DFT results

PBEsol on HSE06 geometries gives a calcium–manganese defect pair (Ca_Ga–Mn_Ga) in gallium mononitride (charge 0, spin 3/2, about Cs symmetry, nucleus: Mn with 4 N at 1.77 to 1.93 Å, part of the defect and with the most spin) (remark: not checked against measurements) a ⁵⁵Mn quadrupole coupling constant CQ of 65.4 MHz.